{"compound": "Cd4ZnSe3S2", "space_group": "Cm", "method": "MS2", "remark": "doubtful: it includes the strain energy of another functional's geometry", "formation energy referenced to the Cm phases of Cd4ZnS5 and Cd4ZnSe5 [meV per atom]": 7.948}